Simulation summary

Ba4BiOTe [Cmcm] was studied in r2SCAN+rVV10, where its states at the Fermi level equals 0.68 per eV per atom.